Computed values

- PbO₂ (C2/m): DFT-r2SCAN E_f -0.92 eV atom⁻¹ [lab value: PbO2 (P42/mnm): formation enthalpy = -276.65 kJ/mol (298 K)]